Q: What does r²SCAN give for a neutral Rh vacancy defect (VRh) in Remeika phase Sr3Rh4Sn13 (Rh-rich)?
A: The formation energy without structural relaxation is 2.60 eV and the ΔM_net is 0.0 μ_B.

Task: estimate the r²SCAN with HSE06 band edges result for Sn on In's site in ZnInGaO4 (space group Cmcm) (in the growth that favours it most).
Answer: formation energy for E_F in the middle of the band gap -1.22 eV